DFT results

Zn2MnPd2O8 in C2/m by r2SCAN -> C11 194 GPa, C12 82.8 GPa, C13 123 GPa, C22 311 GPa, C23 113 GPa, C33 261 GPa
Ca₂RhAs₂ in #12 by r2SCAN -> C44 35.1 GPa, C55 36.7 GPa, C66 46.1 GPa, C15 0.0 GPa, C25 -1.2 GPa, C35 8.9 GPa
ScIrPdSn in #216 by r2SCAN -> n(Sn 5s) per atom summed over filled states 1.3, EF-referenced center of mass of the occupied Sn 5s partial DOS -8.67 eV, n(Sn 5p) per atom summed over filled states 2.9, EF-referenced center of mass of the occupied Sn 5p partial DOS -4.17 eV
Pd₅Bi₂Se₂ in #12 by r2SCAN -> imaginary part of the interband dielectric function at 3 eV 8.7, imaginary part of the interband dielectric function at 5 eV 4.9
CuSb(PO4)2 in P21/m by r2SCAN -> formation energy from the elements -1.80 eV per atom
Mg₂NiCuGe₂ in #72 by r2SCAN (remark: metallic, and in good metals electrons carry most of the heat) -> Pugh's ductility index (B/G) 2.14, vl 5.07 km s⁻¹, sound velocity vT (shear mode) 2.72 km s⁻¹, mean sound velocity vm 3.04 km s⁻¹, Debye characteristic temperature 359 K, lower limit of lattice thermal conductivity 0.92 W/m·K
antiperovskite Yb3SnO in Pm-3m by r2SCAN -> plasma energy 1.07 eV, root mean square (RMS) electron velocity on the Fermi surface 1.91 ×10⁵ m/s, ρλ 114 ×10⁻¹⁶ Ω m²
BaRh2In in R-3m by r2SCAN -> modulus of elasticity in shear 26.4 GPa, Young modulus 70.2 GPa, negative ratio of transverse to axial strain 0.33, mass per unit volume 7.34 g/cm3, bulk modulus 60.8 GPa, universal elastic anisotropy index 3.2
Ti7As2S2 in Imm2 by r2SCAN -> average interband contribution to Im(ε) in the 800–2500 nm range 45
potassium europium double molybdate in #2 by r2SCAN -> magnetization M 0.50 μ_B/atom
Sr₂Au₃Ga₆ in #189 by r2SCAN -> density of states at the Fermi level 0.37 per eV per atom
KFe₂Mo₂O₁₀H₃ in #12 by r²SCAN+U -> magnetization M 0.00 μ_B/atom
YMg2Ga2 in I4/mmm by r2SCAN (remark: metallic, and in good metals electrons carry most of the heat) -> Pugh's ductility index (B/G) 1.38, vl 5.35 km s⁻¹, sound velocity vT (shear mode) 3.25 km s⁻¹, mean sound velocity vm 3.59 km s⁻¹, Debye characteristic temperature 387 K, lower limit of lattice thermal conductivity 0.86 W/m·K
BaIn₂Al₂ in #139 by r2SCAN -> modulus of elasticity in shear 32.2 GPa, Young modulus 78.9 GPa, negative ratio of transverse to axial strain 0.23, mass per unit volume 5.25 g/cm3, bulk modulus 47.8 GPa, universal elastic anisotropy index 0.15
Sr₂ZnBiAs in #11 by r²SCAN+rVV10 -> n(Zn 3d) per atom summed over filled states 10, DOS-weighted average of E − E_VBM over occupied Zn 3d states -7.57 eV, n(Bi 6s) per atom summed over filled states 1.9, DOS-weighted average of E − E_VBM over occupied Bi 6s states -10.86 eV, n(Bi 6p) per atom summed over filled states 4.7, DOS-weighted average of E − E_VBM over occupied Bi 6p states -2.07 eV
Y6Rh5Pt in Cmmm by r2SCAN -> unscreened Drude ħω_p 4.25 eV, lowest of the three principal unscreened plasma energies 3.80 eV, energy of the lowest-lying plasmon 11.19 eV, plasmonic quality factor −ε1/ε2 at 633 nm 0.63, percentage of solar radiation absorbed by an opaque slab 39 %, luminous transmittance of a 10 nm thick film 47 %